First-principles data

r2SCAN+rVV10 shifted to the HSE06 gap gives C₄H₁₂Cl₂PdS₂ in #14 a refractive index at long wavelengths of 1.84, an electronic permittivity of 3.39, a refractive index at 589 nm of 1.89, a birefringence at long wavelengths of 0.120, a birefringence at 589 nm of 0.147 and a Abbe number of 21.
r2SCAN shifted to the HSE06 gap gives Ba₃Ga₁₀GeO₂₀ in #12 a refractive index at long wavelengths of 1.80, an electronic permittivity of 3.23, a refractive index at 589 nm of 1.82, a birefringence at long wavelengths of 0.021, a birefringence at 589 nm of 0.022 and a Abbe number of 45.
r2SCAN+rVV10 shifted to the HSE06 gap gives YSbTe in #62 a refractive index at long wavelengths of 4.20, an electronic permittivity of 17.6, a refractive index at 589 nm of 4.59, a birefringence at long wavelengths of 0.862, a birefringence at 589 nm of 1.239 and an onset of direct absorption at 1 per μm of 1.02 eV.
r2SCAN+rVV10 shifted to the HSE06 gap predicts that BaI2 in P-62m has a refractive index at long wavelengths of 2.05, an electronic permittivity of 4.22, a refractive index at 589 nm of 2.12, a birefringence at long wavelengths of 0.026, a birefringence at 589 nm of 0.030 and a Abbe number of 22.
r2SCAN+U shifted to the HSE06 gap gives LiV2O5 in Pnma a refractive index at long wavelengths of 2.19, an electronic permittivity of 4.80, a refractive index at 589 nm of 2.67, a birefringence at long wavelengths of 0.415, a birefringence at 589 nm of 1.314 and an onset of direct absorption at 1 per μm of 2.22 eV.
r2SCAN shifted to the HSE06 gap predicts that magnesium gallium tantalum nitride (Mg₂GaTaN₄) in #31 has a refractive index at long wavelengths of 2.22, an electronic permittivity of 4.93, a refractive index at 589 nm of 2.29, a birefringence at long wavelengths of 0.071, a birefringence at 589 nm of 0.082 and a Abbe number of 27.
r2SCAN shifted to the HSE06 gap gives magnesium manganese selenide (MgMnSe₂) in #166 a refractive index at long wavelengths of 2.63, an electronic permittivity of 6.90, a refractive index at 589 nm of 2.82, a birefringence at long wavelengths of 0.008, a birefringence at 589 nm of 0.016 and an onset of direct absorption at 1 per μm of 2.90 eV.
r2SCAN shifted to the HSE06 gap predicts that Sr2Ag2F7 in C2/m has a refractive index at long wavelengths of 1.95, an electronic permittivity of 3.79, a birefringence at long wavelengths of 1.180, a birefringence at 589 nm of 1.285, an onset of direct absorption at 1 per μm of 1.36 eV and a computed onset above band gap of 0.00 eV.
r2SCAN shifted to the HSE06 gap gives potassium barium cerium fluoride (K₂BaCeF₈) in #119 a refractive index at long wavelengths of 1.53, an electronic permittivity of 2.33, a refractive index at 589 nm of 1.55, a birefringence at long wavelengths of 0.007, a birefringence at 589 nm of 0.008 and a Abbe number of 37.
r2SCAN shifted to the HSE06 gap + SOC predicts that K6SrI8 in Fm-3m has a refractive index at long wavelengths of 1.73, an electronic permittivity of 2.98, a refractive index at 589 nm of 1.77, a Abbe number of 26, an onset of direct absorption at 1 per μm of 4.83 eV and a computed onset above band gap of 0.02 eV.
r2SCAN shifted to the HSE06 gap + SOC gives Na4AgAt5 in R-3m a refractive index at long wavelengths of 2.16, an electronic permittivity of 4.67, a refractive index at 589 nm of 2.36, a birefringence at long wavelengths of 0.019, a birefringence at 589 nm of 0.031 and an onset of direct absorption at 1 per μm of 2.26 eV.
r2SCAN+rVV10 shifted to the HSE06 gap predicts that CsRbB2Br8 in P-3 has a refractive index at long wavelengths of 1.75, an electronic permittivity of 3.07, a refractive index at 589 nm of 1.78, a birefringence at long wavelengths of 0.014, a birefringence at 589 nm of 0.016 and a Abbe number of 39.
r2SCAN shifted to the HSE06 gap predicts that CuZnPdO4 in Imma has a refractive index at long wavelengths of 2.51, an electronic permittivity of 6.28, a refractive index at 589 nm of 2.72, a birefringence at long wavelengths of 0.068, a birefringence at 589 nm of 0.060 and an onset of direct absorption at 1 per μm of 2.56 eV.
r2SCAN shifted to the HSE06 gap predicts that MgAlO(PO₄) in #14 has a refractive index at long wavelengths of 1.55, an electronic permittivity of 2.39, a refractive index at 589 nm of 1.56, a birefringence at long wavelengths of 0.004, a birefringence at 589 nm of 0.005 and a Abbe number of 84.
r2SCAN shifted to the HSE06 gap predicts that Sr2Ag3US6 in C2/m has a refractive index at long wavelengths of 2.54, an electronic permittivity of 6.44, a refractive index at 589 nm of 3.08, a birefringence at long wavelengths of 0.161, a birefringence at 589 nm of 0.504 and an onset of direct absorption at 1 per μm of 2.04 eV.
r2SCAN+rVV10 shifted to the HSE06 gap predicts that potassium beryllium scandium telluride (KBeScTe₃) in #63 has a refractive index at long wavelengths of 2.66, an electronic permittivity of 7.08, a refractive index at 589 nm of 3.07, a birefringence at long wavelengths of 0.299, a birefringence at 589 nm of 0.509 and an onset of direct absorption at 1 per μm of 1.74 eV.
r2SCAN+rVV10 shifted to the HSE06 gap predicts that rubidium barium uranium telluride (Rb₃Ba₂UTe₆) in #12 has a refractive index at long wavelengths of 2.43, an electronic permittivity of 5.89, a refractive index at 589 nm of 2.53, a birefringence at long wavelengths of 0.109, a birefringence at 589 nm of 0.278 and an onset of direct absorption at 1 per μm of 1.47 eV.
r2SCAN+rVV10 shifted to the HSE06 gap predicts that C₆H₁₄Cl₂MnN₂O₄ in #4 has a refractive index at long wavelengths of 1.60, an electronic permittivity of 2.55, a refractive index at 589 nm of 1.61, a birefringence at long wavelengths of 0.034, a birefringence at 589 nm of 0.037 and a Abbe number of 57.
r2SCAN+rVV10 shifted to the HSE06 gap predicts that boyleite (ZnSO₄·4H₂O) has a refractive index at long wavelengths of 1.55, an electronic permittivity of 2.40, a refractive index at 589 nm of 1.56, a birefringence at long wavelengths of 0.018, a birefringence at 589 nm of 0.018 and a Abbe number of 85.
r2SCAN+U shifted to the HSE06 gap gives InCr(BO₃)₂ in #148 a refractive index at long wavelengths of 1.87, an electronic permittivity of 3.50, a refractive index at 589 nm of 1.90, a birefringence at long wavelengths of 0.092, a birefringence at 589 nm of 0.098 and a Abbe number of 45.
r2SCAN shifted to the HSE06 gap gives ordered Mg₀.₅Cd₀.₅SiAs₂ in #82 a refractive index at long wavelengths of 3.10, an electronic permittivity of 9.60, a refractive index at 589 nm of 3.65, a birefringence at long wavelengths of 0.005, a birefringence at 589 nm of 0.029 and an onset of direct absorption at 1 per μm of 2.12 eV.
r2SCAN+rVV10 shifted to the HSE06 gap gives potassium mercury indium selenide (KHg₂InSe₄) in #23 a refractive index at long wavelengths of 2.51, an electronic permittivity of 6.32, a refractive index at 589 nm of 2.77, a birefringence at long wavelengths of 0.516, a birefringence at 589 nm of 0.661 and an onset of direct absorption at 1 per μm of 2.39 eV.
r2SCAN shifted to the HSE06 gap predicts that Sr(HF₂)F in #14 has a refractive index at long wavelengths of 1.41, an electronic permittivity of 2.00, a refractive index at 589 nm of 1.42, a birefringence at long wavelengths of 0.063, a birefringence at 589 nm of 0.064 and a Abbe number of 110. When Sr(HF2)F (phase not stated) is measured, the refractive index is 1.472 (at 589 nm, greatest principal value).
r2SCAN shifted to the HSE06 gap predicts that Na₃Zn₂SbO₆ in #12 has a refractive index at long wavelengths of 1.80, an electronic permittivity of 3.24, a refractive index at 589 nm of 1.83, a birefringence at long wavelengths of 0.068, a birefringence at 589 nm of 0.073 and a Abbe number of 41.